DFT results

Formula	Space group	Case	Functional	Calculated E$_{g}$ [eV]	lab value
O5Rb2SSe	P1	-	DFT (LDA)	3.83	-
thallium(I) phosphate	P6$_{3}$	-	hybrid DFT (HSE06)	3.43	-
ordered In$_{0.25}$Ga$_{0.25}$Al$_{0.5}$Sb$_{0.75}$As$_{0.25}$	Cm	-	DFT (r2SCAN)	0.85	-
Ga$_{2}$Ir$_{2}$Sc	I4/mmm	-	hybrid DFT (HSE06)	0.00	-
CaTa2O6	P-31m	-	DFT (LDA)	4.22	CaTa2O6 (phase not stated): band gap = 4.0 eV
AlZn$_{2}$LiLa	Imm2	-	hybrid DFT (HSE06)	0.00	-
Li2LuYSe4	P2/m	-	MGGAC	2.42	-
HBr phase III	Cmc21	at 1 GPa	HSE06+D3	5.99	-
cristobalite-type aluminum phosphate	I$\bar{4}$	-3% biaxial strain in (001), no Poisson relaxation	DFT (r2SCAN)	6.70	unstrained AlPO4 (phase not stated): optical gap = 8.1 eV
Mg3ZnO4	P-6m2	-	r2SCANh	3.89	-
CuPt$_{2}$W	Cmmm	-	optB88-vdW	0.00	-
ordered Mg$_{0.5}$Cd$_{0.5}$Se	Pmn2$_{1}$	-	SCAN+rVV10	1.45	-
Pb$_{3}$Mg$_{2}$S$_{3}$Se$_{2}$	R$\bar{3}$m	-	hybrid DFT (HSE06)	1.03	-
GaAgPdHf	F$\bar{4}$3m	-	HISS	0.00	-
Ga$_{3}$ScO$_{6}$	P$\bar{6}$m2	-	HSE12	4.31	-
SnZn$_{2}$AuSr	I4mm	-	WC	0.00	-